DFT results

formula & symmetry & theory & remark & result \\
\hline
monoclinic BiLaRb2Se4 & P2/m & vdW-DF3-opt1 & doubtful & effective mass of electrons 0.33 m₀ \\
hexagonal RhAu & P-6m2 & r2SCAN+SOC & - & net spin moment 0.49 μ_B/atom \\
SnTaS3Se & P3m1 & r2SCAN+rVV10 & without LO-TO splitting & top zone-centre optical mode 359 cm⁻¹ \\
monoclinic Ca2AgBr5 & C2/c & DFT-PBEsol & - & Voigt–Reuss–Hill shear modulus 8.64 GPa; polycrystalline Young's modulus (Hill) 23.95 GPa; VRH Poisson's ratio 0.385; polycrystalline longitudinal sound velocity 3.178 km s⁻¹; speed of sound (shear waves, polycrystal) 1.373 km s⁻¹ \\